| compound | case | method | remark | shortest distance from the molecule's Mo to the surface's H [Å] | net Bader charge of the adsorbed molecule [e] |
|---|---|---|---|---|---|
| methyl-functionalized amorphous SiO2 (model of SiOCH) with 2.8 Si-CH3/nm² and 1.4 OH/nm² | bis(cyclopentadienyl)dihydridomolybdenum adsorbed, 1.45 nm² cell | r²SCAN+rVV10 | one patch of a glass that a learned potential made; the slab may have a lower form | 2.61 | 0.08 |